First-principles data

| formula | symmetry | case | theory | a-axis length [Å] | c [Å] | density [g/cm3] | average nearest-neighbor distance [Å] | shortest Co–X distance (X in the first shell) [Å] | largest Co–ligand distance in the first coordination shell [Å] |
|---|---|---|---|---|---|---|---|---|---|
| tetragonal CoNi₂Ga₃ | P4/mmm | external pressure of 4 GPa | r2SCAN meta-GGA | 2.795 | 8.865 | 9.240 | 2.463 | 2.456 | 2.456 |